With r²SCAN+U, we obtain for Ni$_2$Fe$_3$CrP$_6$O$_{24}$ (R3, #146) a hole effective mass in the ab plane of 3.4 m_0 and a c-axis hole effective mass of 35 m_0.
Calculations on ZnTl$_2$RbCl$_5$ (I4/mcm, #140) with r²SCAN+rVV10 yield a hole effective mass in the ab plane of 0.74 m_0 and a c-axis hole effective mass of 15 m_0.
With r2SCAN, we obtain for Ce$_2$CaPN$_5$ (I4/mcm, #140) a hole effective mass in the ab plane of 0.60 m_0 and a c-axis hole effective mass of 0.61 m_0.
Calculations on Ti$_4$FeSr$_5$O$_{15}$ (C2/m, #12) with r²SCAN+U yield a m$_h$* (20° from c*) of 1.7 m_0, a b-axis hole effective mass of 1.8 m_0 and a m* of holes at 20° from the a-axis of 18 m_0.
With r2SCAN, we obtain for K$_2$HI$_2$O$_6$Cl (Pca2$_1$, #29) a m$_h$* along a of 1.5 m_0, a c-axis hole effective mass of 8.0 m_0 and a b-axis hole effective mass of 12 m_0.
With r2SCAN, we obtain for InCsP$_2$O$_7$ (P2$_1$/c, #14) a m*$_h$ (13° off [101]) of 3.1 m_0, a b-axis hole effective mass of 8.2 m_0 and a m*$_h$ (19° off [10$\bar{1}$]) of 13 m_0.
With r2SCAN, we obtain for Cu$_2$CaS$_2$ (Pnma, #62) a b-axis hole effective mass of 0.35 m_0, a m$_h$* along a of 2.4 m_0 and a c-axis hole effective mass of 3.7 m_0.
Calculations on HgBrCl (P2$_1$/m, #11) with r²SCAN+rVV10 yield an effective hole mass along a direction tilted 10° from the normal to the b–c plane of 1.2 m_0, a b-axis hole effective mass of 1.9 m_0 and a m$_h$ at 10° to [001] of 4.0 m_0.
Calculations on MnBi$_2$Se$_4$ (C2/m, #12) with r²SCAN+rVV10 yield a m$_h$ at 13° to [001] of 0.49 m_0, an effective hole mass along a direction tilted 13° from the normal to the b–c plane of 0.68 m_0 and a b-axis hole effective mass of 0.90 m_0.
Calculations on InAsSe (Pnma, #62) with r²SCAN+rVV10 yield a c-axis hole effective mass of 0.35 m_0, a b-axis hole effective mass of 0.69 m_0 and a m$_h$* along a of 1.5 m_0.
Calculations on TiAgF$_6$ (C2/m, #12) with r²SCAN+rVV10 yield a m*$_h$ (27° off [101]) of 6.3 m_0, a b-axis hole effective mass of 11 m_0 and a m*$_h$ (4° off [10$\bar{1}$]) of 18 m_0.
Calculations on Fe$_2$CuCsBr$_8$ (C2/m, #12) with r²SCAN+U+rVV10 yield a m$_h$* along a of 8.1 m_0, a b-axis hole effective mass of 19 m_0 and a hole effective mass perpendicular to the ab plane of 44 m_0.
With r²SCAN+rVV10, we obtain for InK$_2$Cl$_4$F (P4/mmm, #123) a hole effective mass in the ab plane of 1.3 m_0 and a c-axis hole effective mass of 20 m_0.
Calculations on KHC$_4$O$_4$F$_2$ (Pbcm, #57) with r²SCAN+rVV10 yield a b-axis hole effective mass of 3.2 m_0, a m$_h$* along a of 15 m_0 and a c-axis hole effective mass of 22 m_0.
With r²SCAN+rVV10, we obtain for RbPaOBr4 (C2/m) a b-axis hole effective mass of 0.72 m_0, a m* of holes at 2° from the a-axis of 2.8 m_0 and a m$_h$* (2° from c*) of 4.0 m_0.
With r2SCAN, we obtain for PtBi$_2$SrO$_6$ (R3, #146) a hole effective mass in the ab plane of 3.1 m_0 and a c-axis hole effective mass of 3.5 m_0.